{"compound": "CdHg2S3", "space_group": "No. 44", "system": "(100) facet, 4.1 Å film", "method": "MACE-MPA-0 (machine-learned potential)", "surface energy σ [J/m^2]": 0.2}
{"compound": "Fe3Ni4Ga", "space_group": "No. 139", "system": "(100) facet, 7.1 Å film", "method": "PBEsol", "surface energy σ [J/m^2]": 2.5}
{"compound": "Ca2Au2Al", "space_group": "No. 15", "system": "(100) facet, 14.8 Å film", "method": "PBEsol", "surface energy σ [J/m^2]": 0.7}
{"compound": "Be2CdSe3", "space_group": "Fdd2", "system": "(010) surface, 11.6 Å film", "method": "PBEsol", "surface energy σ [J/m^2]": 0.4}
{"compound": "TiVSi4", "space_group": "No. 12", "system": "(001) facet, 21.2 Å film", "method": "PBEsol", "surface energy σ [J/m^2]": 1.5}
{"compound": "fluorite-type PtSn2", "space_group": "Fm-3m", "system": "(110) surface, 9.1 Å film", "method": "HSE06", "remark": "doubtful: it includes the strain energy of another functional's geometry", "surface energy σ [J/m^2]": 0.6}
{"compound": "Sc2SnN", "space_group": "No. 194", "system": "(11-20) facet, 6.5 Å film", "method": "r2SCAN", "surface energy σ [J/m^2]": 1.5}
{"compound": "SrMgLaIn", "space_group": "No. 216", "system": "(110) facet, 11.2 Å film", "method": "r2SCAN", "surface energy σ [J/m^2]": 0.7}
{"compound": "MgAg2Cu", "space_group": "Fm-3m", "system": "(110) surface, 4.4 Å film", "method": "MACE-MPA-0 (machine-learned potential)", "surface energy σ [J/m^2]": 0.8}
{"compound": "Ti2NbIn", "space_group": "No. 123", "system": "(110) facet, 9.4 Å film", "method": "PBEsol", "surface energy σ [J/m^2]": 1.9}
{"compound": "FeNi3P2", "space_group": "C2/c", "system": "(001) surface, 10.3 Å film", "method": "SevenNet-0 (machine-learned potential)", "surface energy σ [J/m^2]": 1.1}
{"compound": "Nb5Mo3", "space_group": "No. 123", "system": "(110) facet, 6.8 Å film", "method": "PBEsol", "surface energy σ [J/m^2]": 2.8}
{"compound": "rutile-type ruthenia", "system": "(100) facet, 11.2 Å film", "method": "r2SCAN", "remark": "doubtful: it includes the strain energy of another functional's geometry", "surface energy σ [J/m^2]": 1.7}
{"compound": "Ca3Cu2O5", "space_group": "Immm", "system": "(010) surface, 7.6 Å film", "method": "SevenNet-0 (machine-learned potential)", "surface energy σ [J/m^2]": 1.0}
{"compound": "Y4N3", "space_group": "R-3m", "system": "(11-20) surface, 3.5 Å film", "method": "r2SCAN+D3(BJ)-ATM", "remark": "doubtful: it includes the strain energy of another functional's geometry", "surface energy σ [J/m^2]": 1.3}
{"compound": "BaAuGe", "space_group": "No. 187", "system": "(11-20) facet, 4.4 Å film", "method": "LDA", "remark": "doubtful: it includes the strain energy of another functional's geometry", "surface energy σ [J/m^2]": 1.0}